crystal & method & remark & result \\
\hline
Ir (100) deposited on NbPd$_{3}$ (001), lattice match 2 & r²SCAN+rVV10 & - & ideal work of separation 7.36 J/m2; shortest distance across the interface 2.72 angstrom; contact potential difference 0.904 eV \\
Fm-3m KCl(100) on I23 Bi12SiO20(100) & r²SCAN+rVV10 & - & ideal work of separation 0.422 J/m2; shortest distance across the interface 2.54 angstrom; potential step due to the interface dipole -0.456 eV \\
LiOH (001) deposited on ScAlN$_{2}$ (010) [wurtzite (10-10)] & r²SCAN+rVV10 & - & ideal work of separation 1.94 J/m2; shortest distance across the interface 1.03 angstrom; potential step due to the interface dipole -0.289 eV \\
MnPt (001) deposited on BaZrO$_{3}$ (100) & r²SCAN+rVV10 & this method failed a lab check: work of separation & ideal work of separation 1.68 J/m2 \\